Simulation summary

Formula; Symmetry; Case; Functional; Remark; Result
(11-20) hexagonal MoRu surface; P-6m2; 6.9 Å slab; r2SCAN meta-GGA; -; work function Φ 4.13 eV
L12 Ni3Fe; Pm-3m; (111) surface, 8.1 Å film; DFT (PBE); -; "average DOS within approximately ±0.2 eV of the Fermi level 0.826 states/eV per atom; spin polarisation near the Fermi level -66.53 %; highest spin moment of any atom 2.916 μB"
HfZr3O8; Pmm2; N substituting for O (site 6 of 6), 1 in 16; HSE06@PBE; -; "calculated largest spacing between adjacent energy levels near the Fermi level 3.118 eV; calculated occupied-unoccupied gap 1.630 eV; net spin magnetization integrated over the cell 1 μB; highest spin moment of any atom 0.230 μB"
monoclinic BiSb3Se2Te4; Cm; -; r2SCAN+D3(BJ); doubtful: the gap is so narrow that the bands may be inverted; CBM effective mass 0.09 m0
BeTa3Ga; C2/m; Sn substituting for Ga, 1 in 6; DFT (PBEsol); -; average DOS within approximately ±0.4 eV of the Fermi level 0.506 states/eV per atom
monoclinic ordered TaWSe3.5Te0.5; Cm; -; PBE+D3(BJ); doubtful; average DOS within approximately ±0.4 eV of the Fermi level 0.453 states/eV per atom
In4Sb3As; P-43m; -; PET-OMat-S (machine-learned potential); -; "Hill shear modulus 18.73 GPa; polycrystalline Young's modulus (Hill) 48.09 GPa; ΔE_mix vs. F-43m InAs and F-43m InSb 10.79 meV atom⁻¹; polycrystalline Poisson's ratio ν (Hill average) 0.283; Vickers hardness predicted by an empirical model 2.829 GPa; polycrystalline longitudinal elastic wave velocity vl 3.397 km/s"
orthorhombic ordered In0.25Ga0.5Al0.25P; Amm2; -; r2SCAN meta-GGA; -; enthalpy of formation -0.52 eV/atom